Calculated properties

ωB97X-D3(BJ) gives gaseous BeO⁺ (doublet, cation of: beryllium monoxide) a charge on the Be atom from Hirshfeld population analysis (HPA) of 1.14 e, a charge on the O atom from Hirshfeld population analysis (HPA) of -0.14 e, an unpaired spin population on beryllium from Hirshfeld analysis of 0.08 and an unpaired spin population on oxygen from Hirshfeld analysis of 0.92.
ωB97X-D3(BJ) gives gaseous BeBr2 (name: beryllium dibromide) a charge on the Be atom from Hirshfeld population analysis (HPA) of 0.32 e and a Hirshfeld charge q(Br) per atom of -0.16 e.